{"compound": "trigonal V4C3S2", "space_group": "P-3m1", "method": "r²SCAN", "E_form [eV/atom]": -0.7}
{"compound": "monoclinic CrC16S7F48", "space_group": "Cm", "method": "r2SCAN+rVV10", "E_form [eV/atom]": -1.2}
{"compound": "monoclinic Na4AgCl6", "space_group": "Cc", "method": "r2SCAN+rVV10", "E_form [eV/atom]": -1.7}
{"compound": "monoclinic W3GaSi5", "space_group": "C2", "method": "r²SCAN", "E_form [eV/atom]": -0.2}